Simulation summary

The band of the Hf-N stretch of N bonded to two C and Hf (mixed with the rock of CH3 bonded to C; rock of CH3 bonded to N; the higher in wavenumber of 2 such; 2 modes per cell) at the reacting site after the step N-H* + Hf(NEtMe)4 → N-Hf(NEtMe)3* + HNEtMe on α-cristobalite SiO2(101) surface with 4.9 NH2/nm² (A_cell = 1.6 nm²) was studied in rev-vdW-DF2 (remark: one of several forms of this termination; the product may have lower forms), where its average bond length for the stretching mode equals 2.073 Å.

KTaO3 (potassium tantalum oxide) (space group Pm-3m, No. 221) (cubic perovskite, uniaxial tension along [111], lateral stresses relaxed) was studied in r²SCAN (remark: run without spin, though a magnetic state lies lower at the highest stress; past the first instability in r2SCAN), where its lateral strain ε_lat parallel to [1-10] at 1% axial extension equals -0.3 %, its lateral strain ε_lat parallel to [1-10] at 2.5% axial extension equals -0.7 %, its lateral strain ε_lat parallel to [1-10] at 5% axial extension equals -1.3 %, its lateral strain ε_lat parallel to [1-10] at 7.5% axial extension equals -2.0 %, its lateral strain ε_lat parallel to [1-10] at 10% axial extension equals -2.5 % and its lateral strain ε_lat parallel to [1-10] at 12.5% axial extension equals -3.1 %.

The ligand transfer F* + GaCl3 → Cl* + GaFCl2, which hands Cl to a top Hf atom (originally bonded to 5 F and 1 O) on F-covered amorphous HfO2 (6.7 F atoms/nm²) (A = 1.19 nm² per surface cell) was studied in r²SCAN+rVV10 (remark: not checked against measurements; one patch of a glass that a learned potential made; the surface is metastable, as it has a lower form), where its energy of the lowest-energy bound state located relative to the separated reactants equals -1.80 eV and its reaction energy from the most stable bound state found to the separated products equals 2.39 eV.

Within HISS, a vacancy of N next to interstitial H in β-Si3N4 (space group P63/m) (on the N site with 3 Si neighbours at a mean 1.73 Å, net spin 1 μB at charge +1 and 0 μB at charge 0, in a metastable form at charge 0) (remark: one charge is never the lowest (negative U); a lower electronic state was found; such barriers missed their lab check, and real ones can be far lower) is found to have a classical electron capture barrier at charge +1 from the configuration coordinate diagram of 1.53 eV, a non-radiative electron-capture barrier by Marcus theory, starting from charge state +1 of 1.13 eV, an E_b,p (classical, CC diagram, q = 0 before capture) of 0.15 eV and a Marcus barrier for valence-band hole capture by the 0 charge state of 0.08 eV.

Within r²SCAN on HSE06 geometries, the (Zn(Al)–Hf(Al)) defect complex in AlN (aluminum nitride) (charge -1, spin 1/2, about Cs symmetry, nucleus: Zn with 4 N at 2.00 to 2.05 Å, part of the defect, 3.05 Å from the atom with the most spin) (remark: the sign means little, as η is near 1) is found to have an eQV_zz/h (⁶⁷Zn) of -8.14 MHz.

Within PBEsol at r²SCAN's lattice, Al on Y's site next to a vacancy of O in cubic Y2O3 (space group Ia-3) (charge 0, C1 symmetry, local vibrational mode: the only one found about its light atoms, mostly of atoms other than the defect's Al) (remark: its lab check passed, but had no case like this; may lie within the host's longitudinal optical band) is found to have a harmonic frequency ω of 597 cm^-1.

a-In-Zn-O (In:Zn = 5:1) containing an F_i defect (mean over 3 sites with 2 In around the defect's anion) was studied in HSE06 (remark: a learned potential made the glass; not checked against measurements; a lower hop is often missed; one hop doesn't show how mobile it is), where its minimum E_a for a single F hop (q = -1) equals 1.15 eV.

An unsupported (110) film with a thickness of 0.42 nm, made of Al-Zr compound Al3Zr (space group I4/mmm, No. 139) (D023 structure, 3 atomic layers, both faces Al-terminated, 300 K, current along [1-10], by projection on atomic spheres) was studied in r²SCAN (remark: partly reconstructed from the ideal cut), where its proportion of the total ballistic conductance G_bal in atomic plane 1 from the top (a plane of aluminum) equals 18.4 % and its fraction of the ballistic conductance carried by layer 2 from the top (Al/Zr) equals 63.3 %.

YPtGe2 (space group Immm) (r2SCAN structure, axes a < b < c) was studied in r²SCAN with spin–orbit coupling, where its ρλ along the a axis at constant λ equals 19.5 ×10⁻¹⁶ Ω m², its ρ₀λ product along b (constant mean free path approximation) equals 51.6 ×10⁻¹⁶ Ω m², its product of bulk resistivity and electron mean free path for current along c, with constant mean free path equals 26.9 ×10⁻¹⁶ Ω m² and its constant-mean-free-path ρλ (harmonic mean over the three principal axes) equals 27.8 ×10⁻¹⁶ Ω m².

the aqueous equilibrium [TaF(OH)5]⁻ + HF ⇌ [TaOF2(OH)2(H2O)]⁻ + H2O was studied in DLPNO-CCSD(T)/CBS//B3LYP-D4 plus ωB97M-V/SMD solvation with no outer waters (remark: not checked against measurements, and ωB97M-V/SMD's mean absolute error on binding constants is 9.3 log units), where its log K_eq at 25 °C equals 13.9.

Within rev-vdW-DF2, Co(Me-amd)2 adsorbed on Co/Si-terminated CoSi(100) precovered with 10.2 H per nm² (1.56 nm² cell, Me-amd: N,N'-dimethylacetamidinate) is found to have a longest C-C bond length in the adsorbate of 1.51 Å.

The reaction Al-O + HCl → Al-Cl + H-O of one molecule with one Al-O bond in amorphous Al3O3N network (one site selected as typical, initial bond length 1.76 Å, attacked Al linked to 2 O and 2 N, leaving-group O to 3 Al at 93° and 137° to the bond being broken) was studied in r²SCAN+rVV10 (remark: not checked against measurements; a learned potential made the glass; the search is unsure in glasses with a metal), where its relative energy ΔE of the reactant complex (free gas + empty glass = 0) equals 3.55 eV.

layered hexagonal (held flat) AlN with Mg on 16.7% of the cation sites and Si on 16.7% of the cation sites (clamped to the wurtzite phase's (0001) plane at -1% biaxial strain, one quasi-random Al32Mg8Si8N48 cell) was studied in r²SCAN+rVV10 (remark: not checked against measurements), where its energy relative to the wurtzite film equals 505.0 meV per formula unit.

An F atom (bonded to C; F-C 1.35 Å; one of 3 alike) of intact adsorbed hexafluoroacetylacetone (enol) on bare (0001)-oriented ruthenium surface (coverage 0.99 × 10¹⁴ cm⁻²) was studied in RPBE ΔSCF on r²SCAN+rVV10 geometries (remark: not checked against measurements), where its core-level F 1s binding-energy shift (relative to F bonded to C in gaseous Hhfac, F-C 1.35 Å, after adding the adsorbate-free surface's work function) equals -2.22 eV.

Within r²SCAN+rVV10, rock salt Al0.67Sc0.33N with Hf on 8.33% of the cation sites and C on 8.33% of the anion sites (stress-free, one quasi-random Al28Sc16Hf4C4N44 cell) is found to have an average QTAIM atomic charge of Al of 2.51 e, an average QTAIM atomic charge of Sc of 1.88 e, an average QTAIM atomic charge of Hf of 2.29 e, an average QTAIM atomic charge of N of -2.26 e and an average QTAIM atomic charge of C of -2.56 e.

The recoil ejection of Si2HCl3 from the surface of (100) silicon substrate, originally bare with buckled dimers in a p(2×2) pattern, that has taken up 6.8 × 10¹⁴ HCl/cm² (Si2HCl3 group with 2 Si–Si bonds to the solid and its Si at 3.16 Å below the outermost atom, launched as a whole along the outward normal, 1.18 nm² surface cell, T = 0 K) was studied in r²SCAN (remark: Bader's method divides the host's own bonds unreliably), where its Bader partial charge on the recoil silicon atom before it is kicked equals 0.79 e and its mean Bader charge on the bonded Si neighbors before the kick equals 0.04 e.

a (100) superlattice of anatase TiO2 and SiO2 (3 and 1 cation planes in turn, stress-free, space group Pmma) was studied in HSE06 on r²SCAN+rVV10 geometries (remark: not checked against measurements), where its calculated band gap E_g equals 3.41 eV.

Sc-substituted polar orthorhombic HfO2 with Sc on 6.25% of cation sites and 1.56% of the O sites vacant to compensate it (film constrained in plane to the (001) net of the polar phase, biaxially strained by +3%, own lowest-energy orientation, alloy modeled by one Hf30Sc2O63 SQS) was studied in r²SCAN+rVV10, where its average QTAIM atomic charge of Sc equals 2.12 e, its average QTAIM atomic charge of Hf equals 2.73 e and its average QTAIM atomic charge of O equals -1.37 e.

An O atom (bonded to 2 Si at 1.61 to 1.62 Å with an angle of 156°; 3.1 Å from the defect's centre; 2.0 Å into the amorphous SiO2 from the interface at the C face (000-1) of 4H-SiC) at a C dangling bond (backed by three Si) with P in place of the C (charge 0; 0.3 Å into the 4H-SiC from the interface at the C face (000-1) of 4H-SiC) in a stack of SiO2 on the basal planes of 4H-SiC was studied in PBEsol ΔSCF on HSE06 geometries (remark: atoms' shifts narrowly missed their lab check; one small model of the interface), where its core-level shift (CLS) of O 1s from its mean binding energy inside the pristine (defect-free) amorphous SiO2 equals -0.37 eV, its O 1s binding energy shift due to initial-state effects, relative to the line averaged over the interior of the amorphous SiO2 before the defect is introduced equals 0.07 eV and its core-hole relaxation contribution to the O 1s chemical shift vs. the defect-free a-SiO2 interior average equals -0.44 eV.

Within r²SCAN-D4/SMD//B3LYP-D4, the aqueous cleavage of the Si-C bond of Si(OH)3-CH2Si(OH)3 (a cluster model of SiC or SiCO) by HF (3 further explicit waters, etchant at 1 mol/L, associative path) (remark: this method missed its lab check; the change with temperature is unreliable) is found to have a common logarithm of the transition-state theory (TST) rate per bond per second in 1 molar etchant at 80 °C of -8.7.

Within LDA, TiO2 (anatase, 16 f.u.) with Ti partially replaced by 2 Y and 1 W (relaxed to zero stress, lowest-energy configuration sampled, SG P1, axes as in ideal anatase, a ≤ b) (remark: not checked against measurements) is found to have a cell length a of 3.745 Å, a lattice constant b of 3.806 Å, a c lattice parameter of 9.938 Å, a V per formula unit of 35.42 Å3 and a maximum absolute deviation of the lattice angles α, β, γ from 90° of 0.2 degrees.

An unsupported (010) film with a thickness of 3.09 nm, made of TiSi2 (titanium silicide) (space group Fddd, No. 70) (cell with a shortest and c longest, slab of 45 atomic planes ending in Si on both sides, each cut 0.72 Å above the next Ti plane, conduction along [100] at 300 K, resolved by projection onto spheres around the atoms) was studied in r²SCAN, where its proportion of the total ballistic conductance G_bal in atomic plane 43 from the top (a plane of silicon) equals 0.7 %, its proportion of the total ballistic conductance G_bal in atomic plane 44 from the top (a plane of titanium) equals 8.9 % and its proportion of the total ballistic conductance G_bal in atomic plane 45 from the top (a plane of silicon) equals 1.4 %.

Within RPBE, migration of molybdenum in the plane of the coincidence interface between Rh(111) and the Ti-terminated (111) face of TiN (16:13 coincidence cell, rotation angle 13.9°, TiN strained by -0.4% and -0.4%) (remark: the same calculation in r2SCAN missed its lab check; an idealized interface; metastable, as the host can rebuild around the defect) is found to have an excess energy of the Mo_Rh–V_Rh defect complex over the most favorable Mo state there of 1.22 eV.

Within RPBE ΔSCF on r²SCAN+rVV10 geometries, a W atom (in Cl3W; bonded to 3 Cl, and to 6 Al of the surface) of the adsorbed product of the step WCl4* → WCl3* + Cl* (earlier: WCl5 dissociates at its bond to Cl) on bare Al(111) (coverage 0.91 per nm²) (remark: its lab check passed, but had no case like this; its calibration, in a metal, may not carry over; the product may have lower forms; less sure for a transition metal in a compound) is found to have a W 4f7/2 core-level binding energy relative to E_F (calibrated against one experimental peak) of 30.79 eV.